DFT results

trigonal Hf₃Pt₂SSe₉ in #156; RS-DDH+SOC; computed band gap E_g 0.56 eV
monoclinic Cr₂CP₂ in #12, lattice parameters set to V₂CP₂ values; vdW-DF-cx; average DOS within approximately ±0.2 eV of the Fermi level 0.854 states/eV per atom
rhombohedral La₂FeSn in #160; LDA (VWN) (remark: not the ground state); average DOS within approximately ±0.2 eV of the Fermi level 1.660 states/eV per atom; average Fermi velocity 1.331 10⁵ m/s; near-E_F spin polarization -43.60 %; maximum local spin moment 1.957 Bohr magnetons
trigonal Sn₃ZrSe₈ in #164; r2SCAN; computed lowest direct bandgap 1.207 eV
trigonal HfMo₂O₈ (hafnium molybdate) in #164, ε_biax = -2.4% in the (0001) plane; vdW-DF2; E(ε) − E(0) 7.518 meV per atom; mean biaxial stress (tension positive) -2.913 GPa
trigonal K₂Mg₂Si₂O₇ in #162; MACE-MPA-0 (machine-learned potential); lowest zone-centre optic mode frequency (negative when imaginary) 138.7 1/cm
triclinic In₄S₂Te₃Se in #1, ε_biax = +1% in the (010) plane; PBEsol (remark: without LO-TO splitting); highest Γ-point phonon frequency 324 1/cm
monoclinic Ca₂P₂O₇ (calcium pyrophosphate) in #12; HSE06; computed band gap E_g 7.16 eV [lab value: Ca2P2O7 (phase not stated): optical gap 8.3 eV]
D019 Fe₃Ga in #194; HSE06; total magnetic moment per atom 2.18 μB per atom
monoclinic InTaO₄ (indium tantalate) in #12; RS-DDH; computed band gap E_g 5.98 eV
cubic TiHfNbIr in #216; PBEsol; incompressibility 192 GPa
orthorhombic PtRhCu₂ in #65; PET-OMat-S (machine-learned potential); cell volume per atom 13.5 Å^3/atom